Simulation summary

Formula & Space group & Case & Method & Shortest Na–O distance around Na (×2) [Å] & Radial force constant kr between Na and each of its 2 nearest O neighbours [eV/Å²] & Na–O distance (3rd to 4th nearest O atoms) [Å] & Radial force constant per pair for the 3rd to 4th shortest Na–O distances [eV/Å²] & Interatomic distance r(Na–O) to the 5th closest O atom [Å] & Bond-stretching force constant k between Na and its 5th closest O atom [eV/Å²] \\
\hline
ZnInGaO4 & R3m & Na-for-In substitution (Na_In), ordered model, charge q = 0 & r2SCAN & 2.20 & 3.2 & 2.25 & 2.4 & 2.35 & 1.1 \\